Calculated properties

Within PBEsol ΔSCF on r2SCAN+rVV10 geometries, a surface Al atom (bonded to 3 N, and to N of the adsorbate; 0.1 Å above the adsorbate-free surface's top heavy atom) beside intact adsorbed SiH3(NMe2) on AlN(10-10) (clean surface) (surface coverage 1.08 nm⁻²) (remark: its lab check passed, but had no case like this; at best metastable, as a reacted form is lower) is found to have an Al 2p3/2 BE shift from the substrate signal of 0.37 eV.
A surface Al atom (bonded to 3 O, and to Cl of the adsorbate; 0.4 Å above the adsorbate-free surface's top heavy atom; Al-O 1.69 to 1.84 Å, Al-adsorbate Cl 2.28 Å; one of 2 alike) beside the adsorbed product of the step SiCl3* → SiCl2* + Cl* (earlier: Si2Cl6 dissociates at its bond to SiCl3; SiCl3 = trichlorosilyl) on clean (0001) face of Al<sub>2</sub>O<sub>3</sub> in the alpha phase (surface coverage 0.73 nm⁻²) was studied in PBEsol ΔSCF on r2SCAN+rVV10 geometries (remark: its lab check passed, but had no case like this; the product may have lower forms), where its Al 2p3/2 BE shift from the substrate signal equals 0.89 eV.